Computed values

We ran DFT-HSE06 on C on O's site in rutile SnO2 [P42/mnm] (charge -1, 1 unpaired electron) and found that its distance from C to Sn (the nearest Sn) is 2.06 Å, its stretching force constant between C and Sn (the nearest Sn) is 15.5 eV/Å², its distance from C to Sn (the 2nd to 3rd nearest Sn) is 2.07 Å, its stretching force constant between C and Sn (the 2nd to 3rd nearest Sn) is 14.1 eV/Å², its distance from C to O (the nearest O) is 2.73 Å and its stretching force constant between C and O (the nearest O) is 4.2 eV/Å².